a free-standing (111) film of 6 cation layers cut from polar orthorhombic (Pca21) ZrO2, polar axis c, 1×2 cell, with 2 × (OH⁻ added on the positive face and H⁺ added on the negative face), doped with 2 Al for Zr and 1 O vacancy per 92 Å² cell, dopants in the outermost cation layer at the polarization's positive face / r²SCAN+rVV10 (remark: this method missed its lab check; includes a lasting rearrangement of the host) / segregation energy from the film's middle (negative if favorable) -1.349 eV per Al
(100)-oriented freestanding β-Ga$_{2}$O$_{3}$ (C2/m) film 6 cation layers thick, clean 2×1 slab cell, 1 Al replacing Ga per 35 Å² cell, dopants one cation layer below the surface, indices w.r.t. the 12.2 × 3.0 × 5.8 Å cell / r²SCAN+rVV10 (remark: this method missed its lab check) / segregation energy from the film's middle (negative if favorable) 0.006 eV per Al
a free-standing (110) film of 6 cation layers cut from rutile (P42/mnm) TiO2, 2×1 cell, bare, doped with 1 Al for Ti and 1 F for O per 38 Å² cell, dopants in the second cation layer / LDA on r²SCAN+rVV10 geometries (remark: the same calculation in r2SCAN+rVV10 missed its lab check) / segregation energy from the film's middle (negative if favorable) -0.159 eV per Al